Measurements on undoped CdSe (P63mc) find a band gap of 1.74 eV (300 K). With hybrid DFT (HSE06), we obtain for a zinc atom occupying a cadmium lattice site (Zn$_\text{Cd}$) in wurtzite CdSe (1 in every 18 substituted) a calculated max. energy gap near E$_{F}$ of 1.595 eV and a calculated E$_{gap}$ (HOMO-LUMO) of 1.595 eV. Calculations on monoclinic Rb$_{3}$LiAg$_{2}$BiSb (Pm, No. 6) with hybrid DFT (HSE06) yield a mixing energy relative to Rb$_{3}$LiAg$_{2}$Bi$_{2}$ and Rb$_{3}$LiAg$_{2}$Sb$_{2}$ in the Pm structure of 0.394 meV atom⁻¹. Calculations on a nickel atom occupying a cobalt lattice site (Ni$_\text{Co}$) in cubic ThCoSb (F$\bar{4}$3m, No. 216) (1 in every 8 substituted) with DFT (r2SCAN) yield a ΔE$_{sub}$ of -0.2 eV. With DFT (r2SCAN), we obtain for rhombohedral Ti$_{4}$CrCN$_{4}$ (R3m, No. 160) a lattice parameter along the a axis of 3.001 Å and a unit cell dimension c of 36.53 Å. Calculations on the monoclinic Ga2 S1 Se1 Te1(010) surface (Cm) (3.9 Å thick) with hybrid DFT (HSE06) yield a calculated E$_{gap}$ of 3.0 eV. With hybrid DFT (HSE06), we obtain for tetragonal RhNiCu$_{4}$ (P4/mmm, No. 123) a calculated E$_{gap}$ of 0.0 eV. With DFT (LDA), we obtain for the (001) surface of TaRh2 (Cmcm) (7.8 Å film) (remark: doubtful: it includes the strain energy of another functional's geometry) a surface energy σ of 3.1 J/m^2. With DD-RSH-CAM, we obtain for a tellurium atom occupying a sulfur lattice site (Te$_\text{S}$) (site 1 of 2) in monoclinic Cd$_{5}$S$_{3}$Se$_{2}$ (Cm, No. 8) (1 in every 9 substituted) a calculated max. energy gap near E$_{F}$ of 1.953 eV and a calculated E$_{gap}$ (HOMO-LUMO) of 1.953 eV.